DFT results

- amorphous SiO2 surface at a coverage of 4.1 OH per nm², O atom (in C4H10AlO; bonded to C and Al; accepting an H bond from O) of reacted AlMe2(OiPr) (split into C4H10AlO (on O) and CH3 (on Si)), at a coverage of 0.69/nm²: HSE06 ΔSCF on r2SCAN+rVV10 geometries (remark: its lab check passed, but had no case like this; one small patch, and a learned potential made the glass; the surface is metastable, as it has a lower form; other products may be lower) binding energy E_b of the oxygen 1s level with respect to the vacuum level of the surface without adsorbates (calibrated to one measured line) 537.41 eV, O 1s core-level shift with respect to the substrate line -0.76 eV
- TiN(001)/a-HfO2/TiN(001) MIM structure, O atom (bonded to 3 Hf at 2.12 to 2.42 Å and 1 Ti at 2.14 Å; 2.5 Å from the defect's centre; 2.2 Å into the amorphous HfO2 from the electrode's outer plane) at an O vacancy (4.3 Å into the amorphous HfO2 from the electrode's outer plane) in a stack: PBEsol ΔSCF on r2SCAN geometries (remark: atoms' shifts narrowly missed their lab check; one small model of the interface; the stack has a lower, rebuilt form; the oxide's binding energies are probably too high) E_B(O 1s) relative to E_F, calibrated to one measured peak 531.03 eV
- bare (100) face of TiN, O atom (bonded to Ti of the surface) of adsorbed atomic O, at a coverage of 0.86/nm²: PBEsol ΔSCF on r2SCAN+rVV10 geometries (remark: its lab check passed, but had no case like this; a bond of the surface opens) E_B(O 1s) (E_F = 0, calibrated to one experimental line) 529.09 eV
- a-HfO2/a-SiO2 MIM structure (TiN(001) electrodes, added O dose of 1.7 × 10¹⁴ atoms/cm²), O atom (bonded to 3 Hf at 2.07 to 2.19 Å; 4.3 Å into the amorphous HfO2 from the electrode's outer plane) in a stack: r2SCAN ΔSCF (remark: atoms' shifts narrowly missed their lab check; one small model of the interface; the oxide's binding energies are probably too high) E_B(O 1s) relative to E_F, calibrated to one measured peak 531.43 eV
- α-Al2O3 (0001) (hydroxylated, bridging OH: 15.3 nm⁻²), O atom (in C8H8O2Ru; bonded to C; one of 2 alike) of the adsorbed product of the step Ru(chd)(CO)3 → Ru(chd)(CO)2* + CO (chd = 1,3-cyclohexadiene), at a coverage of 0.73/nm²: HSE06 ΔSCF on r2SCAN+rVV10 geometries (remark: its lab check passed, but had no case like this; the product may have lower forms) binding energy E_b of the oxygen 1s level with respect to the vacuum level of the surface without adsorbates (calibrated to one measured line) 537.42 eV, O 1s core-level shift with respect to the substrate line 3.26 eV
- amorphous InGaZnO4 surface at a coverage of 6.9 OH per nm², surface O atom (bonded to H and Ga, and to Hf of the adsorbate; 1.0 Å below the adsorbate-free surface's top heavy atom) beside the adsorbed product of the step O-H* + Hf(NMe2)4 → O-Hf(NMe2)3* + HNMe2, at a coverage of 0.86/nm²: PBEsol ΔSCF on r2SCAN+rVV10 geometries (remark: its lab check passed, but had no case like this; one small patch, and a learned potential made the glass; the surface is metastable, as it has a lower form; the product may have lower forms) binding energy E_b of the oxygen 1s level with respect to the vacuum level of the surface without adsorbates (calibrated to one measured line) 536.10 eV, O 1s core-level shift with respect to the substrate line 1.46 eV
- hydroxylated (-111) face of monoclinic-phase ZrO2 bearing 4.5 bridging OH groups per square nanometer, surface O atom (bonded to 3 Zr, and to Zr of the adsorbate; 0.8 Å below the adsorbate-free surface's top heavy atom) beside the adsorbed product of the step O-H* + ZrCp(NMe2)3 → O-Zr(C5H5)(NMe2)2* + HNMe2, at a coverage of 0.75/nm²: HSE06 ΔSCF on r2SCAN+rVV10 geometries (remark: its lab check passed, but had no case like this; the product may have lower forms) binding energy E_b of the oxygen 1s level with respect to the vacuum level of the surface without adsorbates (calibrated to one measured line) 534.61 eV, O 1s core-level shift with respect to the substrate line -0.03 eV
- o-HfO2(100)/a-SiO2 heterostructure, mean line of the regular O atoms inside the amorphous SiO2 in a stack: HSE06 ΔSCF (remark: one small model of the interface; includes this model's interface dipole) core-level O 1s binding energy (from the valence band maximum of orthorhombic HfO2, calibrated to one measured line) 529.12 eV
- β-Si3N4(0001) with 6.0 NH2 and 6.0 NH per nm², O atom (in C8H11O2Si; bonded to C and Si; one of 2 alike) of the adsorbed product of the step N-H* + SiPh(OMe)3 → N-SiPh(OMe)2* + MeOH, coverage 0.67 per nm²: PBEsol ΔSCF on r2SCAN+rVV10 geometries (remark: its lab check passed, but had no case like this; the product may have lower forms) binding energy E_b of the oxygen 1s level with respect to the vacuum level of the surface without adsorbates (calibrated to one measured line) 536.51 eV
- H-covered Ru(0001) (θ = 1 ML, fcc sites), O atom (in CH3O; bonded to C, and to 3 Ru of the surface) of reacted HCHO (turned into CH3O (with H from the slab, on Ru)), at a coverage of 0.99/nm²: r2SCAN ΔSCF on r2SCAN+rVV10 geometries (remark: other products may be lower) E_B(O 1s) (E_F = 0, calibrated to one experimental line) 531.38 eV
- dimerized Si(100) (2×1) fully covered by OH/H pairs, one per dimer, with the OH groups in line along one side of the row, O atom (in C2H4O; bonded to C, and to Si of the surface) of reacted MeCHO (inserted into a surface Si-Si bond), at a coverage of 0.85/nm²: r2SCAN ΔSCF on r2SCAN+rVV10 geometries (remark: other products may be lower) binding energy E_b of the oxygen 1s level with respect to the vacuum level of the surface without adsorbates (calibrated to one measured line) 536.11 eV
- bare monoclinic HfO2(-111), surface O atom (bonded to H and 2 Hf; donating an H bond to O; 0.1 Å above the adsorbate-free surface's top heavy atom) beside reacted H2O (split into OH (on Hf) and H (on O)), coverage 0.76 per nm²: r2SCAN ΔSCF on r2SCAN+rVV10 geometries (remark: its lab check passed, but had no case like this; other products may be lower) binding energy E_b of the oxygen 1s level with respect to the vacuum level of the surface without adsorbates (calibrated to one measured line) 536.47 eV, O 1s core-level shift with respect to the substrate line 0.98 eV, initial-state contribution to the O 1s core-level shift relative to the substrate peak 0.04 eV, core-hole screening contribution to the O 1s BE shift relative to the substrate signal 0.94 eV
- Ir(111) with a quarter monolayer of O adsorbed at fcc hollows in a (2×2) pattern, O atom (bonded to C) of intact adsorbed CO, at a coverage of 0.98/nm²: r2SCAN ΔSCF on r2SCAN+rVV10 geometries E_B(O 1s) (E_F = 0, calibrated to one experimental line) 532.10 eV
- Pt(111)/a-HfO2/Pt(111), O atom (bonded to 3 Hf at 2.04 to 2.16 Å; 4.8 Å into the amorphous HfO2 from the electrode's outer plane) in a stack: PBEsol ΔSCF on r2SCAN geometries (remark: atoms' shifts narrowly missed their lab check; one small model of the interface; the stack has a lower, rebuilt form; the oxide's binding energies are probably too high) E_B(O 1s) relative to E_F, calibrated to one measured peak 530.08 eV
- hydroxyl-terminated wurtzite ZnO(0001) with bridging OH at a surface density of 5.6 nm⁻², surface O atom (bonded to H and 2 Zn; donating an H bond to O; 0.1 Å above the adsorbate-free surface's top heavy atom) beside the adsorbed product of the step O-H* + Hf(NMe2)4 → O-Hf(NMe2)3* + HNMe2, at a coverage of 0.92/nm²: HSE06 ΔSCF on r2SCAN+rVV10 geometries (remark: its lab check passed, but had no case like this; the slab has an unscreened polarization field; the slab's own field lowers the top's lines by roughly 0.2 eV against the substrate's; the product may have lower forms) binding energy E_b of the oxygen 1s level with respect to the vacuum level of the surface without adsorbates (calibrated to one measured line) 533.60 eV, O 1s core-level shift with respect to the substrate line 0.49 eV
- bare Cu(111), O atom (in C5CrO5; bonded to C; one of 5 alike) of reacted Cr(CO)6 (split into C5CrO5 (on Cu) and CO (on Cu)), coverage 1.14 per nm²: PBEsol ΔSCF on r2SCAN+rVV10 geometries (remark: its lab check passed, but had no case like this; other products may be lower) E_B(O 1s) (E_F = 0, calibrated to one experimental line) 532.19 eV
- TiSi2(001) (Strukturbericht C54, clean surface), O atom (bonded to Si and Ti of the surface) of reacted N2O (split into N2 (on Ti) and O (on Si and Ti)), at a coverage of 0.64/nm²: RPBE ΔSCF on r2SCAN+rVV10 geometries (remark: its lab check passed, but had no case like this; the thin slab distorts; the surface is metastable, as it has a lower form; other products may be lower) E_B(O 1s) (E_F = 0, calibrated to one experimental line) 529.86 eV
- H/4H-SiC(0001) (1 ML, atop Si), O atom (in OH; bonded to H, and to Si of the surface; donating an H bond to O) of reacted O2 (split into 2 × OH (with H from the slab, on Si)), at a coverage of 1.02/nm²: HSE06 ΔSCF on r2SCAN+rVV10 geometries (remark: other products may be lower) binding energy E_b of the oxygen 1s level with respect to the vacuum level of the surface without adsorbates (calibrated to one measured line) 536.91 eV
- bare (110) face of NiAl, O atom (bonded to C, and to Al of the surface) of intact adsorbed CF3COOH, at a coverage of 1.08/nm²: RPBE ΔSCF on r2SCAN+rVV10 geometries (remark: its lab check passed, but had no case like this) E_B(O 1s) (E_F = 0, calibrated to one experimental line) 530.79 eV
- Mo(110), with half a layer of O in threefold hollows (2×1), surface O atom (bonded to 3 Mo, and to In of the adsorbate; level with the adsorbate-free surface's top heavy atom) beside intact adsorbed InMe3, coverage 0.89 per nm²: RPBE ΔSCF on r2SCAN+rVV10 geometries (remark: its lab check passed, but had no case like this; at best metastable, as a reacted form is lower) E_B(O 1s) (E_F = 0, calibrated to one experimental line) 530.41 eV